Calculated properties

hybrid DFT (HSE06) predicts that monoclinic Na₃WN₃ (space group Cc, No. 9) has a computed direct band gap of 2.85 eV.
ensemble Monte Carlo (on r2SCAN's valleys corrected by HSE06) predicts that CaGa2P2 (space group P63/mmc) has a drop in electron drift velocity from its peak to its value at twice the peak field of 13 %, a peak electron drift velocity of 1.11 10⁷ cm/s, a field required for 90% of maximum electron velocity of 66 kV/cm, an electron mobility parallel to the electric field (Monte Carlo) of 290 cm² V⁻¹ s⁻¹, an average carrier energy for electrons under a 100 kV/cm applied field of 0.125 eV and a transient electron drift velocity averaged over the initial 50 nm at 100 kV/cm of 1.14 10⁷ cm/s.
hybrid DFT (HSE06) gives tetragonal lanthanum oxytelluride (space group I4/mmm, No. 139) a computed direct band gap of 3.05 eV and a computed Eg (with SOC) of 2.58 eV.
isotropic Eliashberg theory in r2SCAN predicts that tetragonal Sc₂MgZn₃ (space group P4/mmm, No. 123) (spin-orbit: if heavy) has a superconducting transition temperature from isotropic Eliashberg theory of 0.0 K.
fully quasi-harmonic phonons in HSE06 (with r2SCAN's k-mesh correction) gives rhombohedral magnesium zirconium trioxide (space group R-3, No. 148) a directionally averaged coefficient of linear thermal expansion at 300 K from HSE06 within the full quasiharmonic approximation of 8.9 ppm/°C.
r2SCANh gives orthorhombic Bi₂TiO₅ (space group Cmc2₁, No. 36) an atomic volume of 16 Å³ per atom.
the bands' velocities (r2SCAN, with PBEsol's spin-orbit correction) predicts that ThAgSn2 (space group I4/mmm) has a Drude plasma frequency calculated with r2SCAN of 3.61 eV.
an optimally tuned hybrid (PBE-based, with a spin-orbit correction) predicts that monoclinic copper germanium sulphide (space group Cc, No. 9) has a computed Eg^dir − Eg (optimally tuned hybrid) of 0.00 eV.
DFT (r2SCAN) gives a rhombohedral Y₄N₃(0001) slab (space group R-3m, No. 166) a workfunction of 4.3 eV.
DFT (r2SCAN) gives orthorhombic CaPtIn (space group Pnma, No. 62) a calculated density of 8.65 g cm⁻³, an energy above the convex hull of competing phases of -29 meV per atom, a cohesive energy of the solid of 4.33 eV per atom and an electronic DOS g(EF) of 0.42 per eV per atom.
r2SCAN+rVV10 predicts that a rhombohedral RbKSn₂O₃(0001) slab (space group R-3m, No. 166) has an ionization potential of 2.8 eV.
DFT (r2SCAN) predicts that orthorhombic NiPd₆Ga₂ (space group Fmmm, No. 69) has a net magnetic moment μ of 0.0 μB/atom.
DFT (r2SCAN) predicts that monoclinic CaHf₃N₄ (space group C2/m, No. 12) has an atomic volume of 12 Å³ per atom.
Meep, on r2SCAN with the gap of HSE06 predicts that Cu3Nb2O8 (space group P-1) has a 193 nm extinction ratio as a wire-grid polarizer of 37.7 dB and a wire-grid transmittance T at λ = 193 nm of 21 %.
r2SCAN+U predicts that triclinic Li₂FeW₂O₈ (space group P-1, No. 2) has a calculated density of 6.79 g cm⁻³ and an energy above the convex hull of competing phases of -7 meV per atom.
DFT (r2SCAN) gives Y5Sc4GaGe3 (space group Cm) an atomic volume of 24 Å³ per atom.